At the r²SCAN level, an O atom (bonded to 1 Ga and 3 Zn; 3.92 Å from the defect) at an O vacancy holding two H (charge +2; as one H on metal and a hydroxyl; the missing O was bonded to 1 In, 1 Ga and 2 Zn; nearest metals In at 2.0 Å, Zn at 2.2 Å, Zn at 2.4 Å, Ga at 2.6 Å and Zn at 3.5 Å) in amorphous mixed oxide of indium, gallium and zinc in the atomic proportions 1:1:2 (remark: such values missed their lab check; a learned potential made the glass; includes a lasting rearrangement of the glass) shows a ¹⁷O NMR quadrupolar coupling parameter C_Q of -2.99 MHz and an electric field gradient asymmetry parameter of 0.35.